monoclinic C9H5CrNO4 (P21/c), N-site vacancy (V_N) by r²SCAN+rVV10 with HSE06 band edges -> zero-phonon transition energy for hole capture by the q = -1 defect 1.56 eV, relaxation energy for hole capture in charge state -1 0.46 eV, mean energy of the phonons coupled to hole capture by a centre of charge -1 115 meV, classical barrier for nonradiative hole capture in charge state -1 0.66 eV, photoluminescence peak energy for radiative recombination of a valence-band hole with the defect in charge state -1 1.10 eV, luminescence band width at 300 K for capture of a hole by the defect with charge -1 0.55 eV
orthorhombic HfTe5 (Cmcm), dilute P solute by r²SCAN+rVV10 (remark: it replaces Te; with a chemical potential of -0.03 eV for the replaced atom) -> ΔH_sol (elemental solute reference) 0.58 eV
W10O29 (P2/m), (100) surface, ending in O over WO, O, O and O and, on the other side, ending in WO over O, O and O by r2SCAN -> surface energy γ̄ (mean of top and bottom surfaces) 1.08 J/m², average tensile surface stress (τ_11 + τ_22)/2 0.5 N/m
orthorhombic Cu2TiS4 (Imma), (011) surface, top layer a half layer of Cu, then Cu and S by r2SCAN -> isotropic surface stress f (tensile positive) -0.4 N/m
Cd0.743Zn0.257Se (F-43m), random alloy by r²SCAN+rVV10 -> average Cd–Se nearest-neighbor distance 2.64 Å, average Zn–Se nearest-neighbor distance 2.46 Å
trigonal Mg3Sb2, C replacing Sb (C_Sb), under the most favorable growth conditions for the defect by r²SCAN+rVV10 with HSE06 band edges -> E_f(q = 0, E_F = E_VBM) 1.93 eV, E_f(q = -1, E_F = E_VBM) 1.94 eV
triclinic Sr4Hf3SnO12 (P-1), (010) surface, top layer 2 O, then SrO, from the bulk band edges by HSE06 -> electron affinity (EA) 1.4 eV
Ge, P–P complex (P_Ge–P_Ge) by HSE06 -> defect magnetic moment μ in the q = +2 state 0 μ_B, defect magnetic moment μ in the q = +1 state 1 μ_B, defect magnetic moment μ in the q = 0 state 0 μ_B